Computed values

InGa$_2$AlO$_6$ (R3), Cd incorporated on the Al sublattice (CdAl), substitution level 1/4
functional: DFT-PBE
net spin moment of the cell: 0.999 μB
largest spin moment on one atom: 0.119 μB

InGa$_5$PSb$_5$ (Pmm2), Si incorporated on the Ga sublattice (SiGa) (site 1 of 5), dopant: Si, 10%
functional: DFT-PBEsol
remark: doubtful
net spin moment of the cell: 0.375 μB
largest spin moment on one atom: 0.054 μB

SiGe (P2$_1$), neutral H interstitial (H$_\text{i}$), 32 atoms/cell
functional: hybrid DFT (HSE06)
remark: doubtful
net spin moment of the cell: 0.000 μB
largest spin moment on one atom: 0.000 μB

CaHfNi$_{10}$ (P6/mmm), Cd incorporated on the Ni sublattice (CdNi) (site 1 of 3), dopant: Cd, 10%
functional: DFT-PBE
remark: doubtful
net spin moment of the cell: 1.843 μB

SiGe5N8 (I-4), Ga substituting for Ge (site 2 of 2), 10% Ga
functional: DFT (LDA)
net spin moment of the cell: 1 μB
largest spin moment on one atom: 0.083 μB

NaMnAs (P4/nmm), neutral Na antisite on the As site (NaAs), 24 atoms/cell
functional: DFT (LDA)
net spin moment of the cell: 0.000 μB
largest spin moment on one atom: 3.891 μB

Be$_3$ZnO$_4$ (Amm2), neutral Be monovacancy (VBe) (site 2 of 2), 32 atoms/cell
functional: DFT-PBE
net spin moment of the cell: 1.953 μB
largest spin moment on one atom: 0.284 μB

double perovskite barium magnesium tungstate (Fm-3m), neutral Ba monovacancy (VBa), 30 atoms/cell
functional: DFT-PBEsol
remark: doubtful
net spin moment of the cell: 1.996 μB
largest spin moment on one atom: 0.163 μB

CdZn$_4$Se$_5$ (R3m), Sb incorporated on the Se sublattice (SbSe) (site 3 of 5), dopant: Sb, 20%
functional: DFT-PBEsol
remark: doubtful
net spin moment of the cell: 0.277 μB
largest spin moment on one atom: 0.099 μB

BiSbTe3, neutral Bi vacancy in a sheet, 20-atom cell
functional: HSEsol
remark: doubtful: a missing or small moment may come from starting with too little spin, or none
net spin moment of the cell: 0.000 μB
largest spin moment on one atom: 0.000 μB

NaCrSe$_2$ (R-3m), Ti incorporated on the Cr sublattice (TiCr), substitution level 1/7
functional: DFT-PBE
net spin moment of the cell: 19 μB
largest spin moment on one atom: 3.038 μB

MoWSe$_4$ (P-6m2), neutral W monovacancy (VW), 24 atoms/cell
functional: rev-vdW-DF2
remark: doubtful: the moment doesn't fit the electron count, so bands are partly filled on this k-mesh
net spin moment of the cell: 0.748 μB
largest spin moment on one atom: 0.102 μB

ScInN$_2$ (Pmn2$_1$), C incorporated on the N sublattice (CN) (next to 1 In and 3 Sc), substitution level 1/16
functional: DFT (r2SCAN)
net spin moment of the cell: 1 μB
largest spin moment on one atom: 0.511 μB

YNiO3 (Pnma), neutral Y vacancy, 40-atom cell
functional: DFT-PBE
net spin moment of the cell: 5 μB
largest spin moment on one atom: 0.578 μB

Sc2InGaO6 (R3), Cd substituting for In, 1 in 4
functional: DFT-PBEsol
net spin moment of the cell: 0.998 μB
largest spin moment on one atom: 0.100 μB

ZrSi$_5$N$_8$ (I-4), neutral native N interstitial (N$_\text{i}$), 28 atoms/cell
functional: DFT (LDA)
net spin moment of the cell: 1 μB
largest spin moment on one atom: 0.147 μB

wurtzite gallium arsenide, Fe incorporated on the Ga sublattice (FeGa), dopant: Fe, 5.56%
functional: DFT-PBEsol
net spin moment of the cell: 3.002 μB
largest spin moment on one atom: 2.536 μB

KLiTe (P4/nmm), neutral Li antisite on the Te site (LiTe), biaxially strained by +1.5% in the (001) plane, cell of 24 atoms
functional: AM05
net spin moment of the cell: 1 μB
largest spin moment on one atom: 0.054 μB

nitratine (sodium nitrate) (R-3c), F incorporated on the O sublattice (FO), dopant: F, 8.33%
functional: DFT (r2SCAN)
net spin moment of the cell: 1 μB
largest spin moment on one atom: 0.327 μB

Ge$_5$HfN$_8$ (I-4), Sb incorporated on the Ge sublattice (SbGe) (site 2 of 2), substitution level 1/10
functional: DFT-PBE
remark: doubtful
net spin moment of the cell: 0.409 μB
largest spin moment on one atom: 0.062 μB

Cd$_6$S$_3$SeTe$_2$ (P3m1), neutral Cd monovacancy (VCd) (site 5 of 6), 36 atoms/cell
functional: DFT-PBE
remark: doubtful: the moment doesn't fit the electron count, so bands are partly filled on this k-mesh
net spin moment of the cell: 0.667 μB
largest spin moment on one atom: 0.069 μB

chromium(III) oxychloride, Fe incorporated on the Cr sublattice (FeCr) in a sheet, substitution level 1/8
functional: DFT-PBEsol
remark: doubtful: the moment doesn't fit the electron count, so bands are partly filled on this k-mesh
net spin moment of the cell: 25.17 μB
largest spin moment on one atom: 3.511 μB

GaAlAsSb (P3m1), Ti incorporated on the Al sublattice (TiAl), substitution level 1/9
functional: DFT-PBEsol
remark: doubtful: the moment doesn't fit the electron count, so bands are partly filled on this k-mesh
net spin moment of the cell: 0.705 μB
largest spin moment on one atom: 0.430 μB

W$_2$Mo$_2$SSe$_7$ (Cm), vanadium incorporated on the Mo sublattice (site 2 of 2), dopant: V, 25%
functional: LDA+U
remark: doubtful: the moment doesn't fit the electron count, so bands are partly filled on this k-mesh
net spin moment of the cell: 0.811 μB
largest spin moment on one atom: 0.853 μB